Simulation summary

Q: What does r²SCAN give for an atomically thin sheet of BiSbSeTe2 in R3m, No. 160 (2 ML) (remark: doubtful)?
A: The electron affinity is 4.3 eV.

Q: What does HSE06 give for a sheet of SnSb2Te4 in R-3m (2 layers)?
A: The calculated band gap is 0.6 eV.

Task: estimate the PBEsol result for a film with its surfaces parallel to the (001) planes of Fe4Ni (around 7 angstroms thick, outermost iron swapped out for manganese).
Answer: electronic DOS in a window of about ±0.2 eV centered on the Fermi energy 2.018 states/eV per atom, degree of spin polarisation around E_F -5.14 % and highest spin magnetic moment among all atomic sites 2.709 Bohr magnetons

Task: estimate the LDA result for Pr2TiAlO6 in R-3, No. 148.
Answer: highest spin magnetic moment among all atomic sites 2.176 Bohr magnetons